With r2SCAN+rVV10 on rescaled PBEsol geometries, we obtain for the Cl adatom on the (0001) surface of Ru [P6₃/mmc] ((01-19) vicinal, no reconstruction, terraces averaging 10.5 Å in width separated by alternating A- and B-type steps, coverage of one Cl per 8.1 Å of step, Cl adsorbed at the close-packed A-step with a square microfacet, binding to 2 Ru in the edge row) (remark: not checked against measurements) an energy relative to its best terrace site of -0.28 eV.